Computed values

Calculations on a Si atom (in Cl3Si; bonded to 3 Cl, and to Ti of the surface; one of 2 alike) of the adsorbed product of the step Si2Cl6 → SiCl3* + SiCl3* (SiCl3 = trichlorosilyl) on bare TiN(100) (coverage 0.86 per nm²) with r2SCAN+rVV10 (remark: the product may have lower forms) yield a shortest Si–Cl bond length of 2.07 angstrom, a maximum Si–Cl bond length of 2.19 angstrom, an adsorbate–surface Si–Ti bond length of 2.61 angstrom and a vertical offset Δz from the highest non-H atom of the pre-adsorption surface of 2.4 angstrom.
With r2SCAN+rVV10, we obtain for a Si atom (bonded to 3 Cl and Si) of intact adsorbed Si2Cl6 on bare m-HfO2(-111) surface (coverage 0.76 × 10¹⁴ cm⁻²) (remark: at best metastable, as a reacted form is lower) a shortest Si–Cl bond length of 2.04 angstrom, a maximum Si–Cl bond length of 2.15 angstrom, an interatomic distance between bonded Si atoms of 2.38 angstrom and a vertical offset Δz from the highest non-H atom of the pre-adsorption surface of 2.2 angstrom.